compound  case  theory  remark  activation energy for migration of interstitial H along [2-1-10] [eV]  activation energy for migration of interstitial H along [01-10] [eV]
H diffusion along the coincidence interface of Ru(0001) with Ta-terminated WC-type TaN(0001)  16:13 surface unit cells, twist angle 13.9°, in-plane strain in TaN of 2.2% and 2.2%  RPBE  the same calculation in r2SCAN missed its lab check; an idealized interface  0.79  0.79